First-principles data

Task: estimate the HSE06 hybrid DFT result for ScInAuAl (Pmmm) (on the lattice of ScInGaAl) (remark: without LO-TO splitting).
Answer: highest phonon wavenumber at q = 0 (without LO–TO splitting) 284 cm-1

Measurements on unstrained SnO2 (rutile, P42/mnm) find a highest zone-centre phonon of 776 cm⁻¹ (single crystal, B2g, Raman).
Task: estimate the rigid-ion Morse (force field) result for SnO2 (Pbca) (under biaxial strain of +1.5% in the (001) plane, other dimensions fixed) (remark: doubtful: this method may have relaxed the cell to another structure than the given one; without LO-TO splitting).
Answer: highest phonon wavenumber at q = 0 (without LO–TO splitting) 797 cm-1

Task: estimate the vdW-DF3-opt2 result for Ag2Al (I4/mmm) (remark: without LO-TO splitting).
Answer: highest phonon wavenumber at q = 0 (without LO–TO splitting) 203 cm-1

Q: What does GAM give for L12 Pt3Cd ((001) in-plane biaxial strain of +0.8%) (remark: without LO-TO splitting)?
A: The highest phonon wavenumber at q = 0 (without LO–TO splitting) is 189 cm-1.